Simulation summary

zincochromite (ZnCr2O4), AFM stacking of FM (001) layers | HSE03 | net magnetic moment μ 0.00 μB per atom
CoMn2SnO6 in R3 | LDA | net magnetic moment μ 0.90 μB per atom